* non-crystalline HfO2 with 6.7 surface OH groups per square nanometer, HfCl4 adsorbed on a full inhibitor layer of iodoethane (bound by EtI → C2H5* + I*; 1.7 per nm²), cell footprint 1.19 nm²: transition-state theory on optB88-vdW//r²SCAN+rVV10 (remark: not checked against measurements; one patch of a glass that a learned potential made; with estimated vibrations) Arrhenius activation energy Ea,des for desorption of the intact molecule, T = 250 °C 1.63 eV, log10[k_des,mol (s⁻¹)] at 150 °C -1.3, log10[k_des,mol (s⁻¹)] at 250 °C 2.5, log10[k_des,mol (s⁻¹)] at 350 °C 5.0
* β-Si3N4(0001) with 6.0 OH/nm² and 6.0 NH/nm², bis(cyclopentadienyl)dihydridomolybdenum adsorbed, cell footprint 1.50 nm²: r²SCAN+rVV10 (remark: the slab has a lower form) adsorption-induced dipole moment per cell, positive if its positive end points away from the surface 0.84 e Å, shift in the adsorption energy due to zero-point vibrations 0.04 eV, adsorption entropy ΔS_ads at 250 °C and 1 bar, harmonic approximation -178 J/(mol K)
* vanadium (V) (No. 229), interstitial nitrogen diffusion: RPBE on rescaled r²SCAN geometries (remark: the same calculation in r2SCAN missed its lab check on diffusivities; run without spin, though r2SCAN would give the crystal moments) 3D migration energy barrier Em without zero-point correction 1.40 eV, activation energy for three-dimensional migration including r2SCAN zero-point energy 1.36 eV
* the reaction TiCl4* + SiH3* → TiCl3* + SiH3Cl* on Si-terminated TiSi(210) (axes b < c < a): r²SCAN+rVV10//rev-vdW-DF2 (remark: the same calculation in rev-vdW-DF2 missed its lab check) activation energy relative to the separately adsorbed reactants 0.89 eV
* gas-phase reaction Si(OCH3)3(CH2CH2CH3) + HOSiH2OSiH2OH → Si(OCH3)2(CH2CH2CH3)(OSiH2OSiH2OH) + CH3OH, second reactant: a molecular model of a pair of neighbouring silanols; surface modeled: silica: ωB97X-D3(BJ) Si–O bond distance (reacting bond, first reactant) 1.64 angstrom, Mayer bond order in reactant 1 of the Si–O bond involved in the reaction 1.21, q_Hirshfeld(Si) in the first reactant 0.51 e, H–O bond length (reacting bond, second reactant) 0.97 angstrom, Mayer's bond order for the reacting hydrogen-oxygen bond in the second-listed reactant 0.93
* monoclinic P21/c HfO2 with 12.5% cation-site Lu doping and 3.12% of O sites vacant for charge compensation, zero pressure, one Hf28Lu4O62 SQS: r²SCAN+rVV10 monoclinic angle β 99.3 degrees, cell volume normalized per cation site 34.86 Å3
* palladium (Pd) (No. 225), cadmium impurity atom on the (111) facet, close-packed A step (square microfacet), unreconstructed vicinal (557) surface, terrace width 13.4 Å, one Cd per 8.2 Å of step length: r²SCAN+rVV10 on rescaled PBEsol geometries (remark: not checked against measurements; run without spin, though the metal is nearly magnetic) energetic preference for the best step site over the best terrace site (positive for accumulation at steps) 0.08 eV, change in step energy per unit length on moving Cd from the terrace to the step -10 meV/Å, log10 enrichment factor of the preferred step site over the preferred terrace site from dilute-limit Boltzmann statistics at 25 °C 1.4, log10 enrichment factor of the preferred step site over the preferred terrace site from dilute-limit Boltzmann statistics at 200 °C 0.9, log10 enrichment factor of the preferred step site over the preferred terrace site from dilute-limit Boltzmann statistics at 400 °C 0.6
* carbon-doped oxide (SiCOH) with two CH3 for every three Si (amorphous Si27C18O45H54 model), reaction Si-O + H2 → Si-H + H-O of one molecule with one Si-O bond, one representative site, d(Si–O) = 1.64 Å, ∠Si–O–Si = 134°, attacked Si bound to 3 O + 1 C, leaving O to 2 Si: PBE0-D3(BJ) on r²SCAN+rVV10 geometries (remark: the glass is a bond-switching model) calculated gamma-point energy gap of the simulation cell before exposure to the molecule 7.88 eV, calculated Eg(Γ) of the cell in the reactant complex 7.94 eV, calculated zone-centre energy gap of the cell at the reaction's saddle point 6.61 eV, calculated HOMO–LUMO gap of the product cell at Γ 7.76 eV